* tungsten titanium silicide (WTi3Si4) in Pmm2, No. 25, P = 8 GPa: PBEsol volume 13.8 Å³/atom